{"compound": "PbMg2SiP4", "space_group": "I-4", "method": "LDA", "shear modulus (Hill average) [GPa]": 27.78, "Young's modulus (Hill average) [GPa]": 73.18, "highest zone-centre vibration of the computed cell [cm⁻¹]": 465.9, "Poisson's ratio (Hill average)": 0.317, "longitudinal speed of sound in a polycrystal [km/s]": 5.283, "transverse speed of sound in a polycrystal [km/s]": 2.734}